Calculated properties

Within DFT-HSE06, Sn on As's site in zinc-blende InAs (space group F-43m) (charge +1, 2 unpaired electrons) (remark: rough, as its electronic state depends on the k-points) is found to have a distance from Sn to In (the nearest In) of 2.79 Å, a stretching force constant between Sn and In (the nearest In) of 5.7 eV/Å², a distance from Sn to In (the 2nd to 4th nearest In) of 2.82 Å and a stretching force constant between Sn and In (the 2nd to 4th nearest In) of 3.6 eV/Å².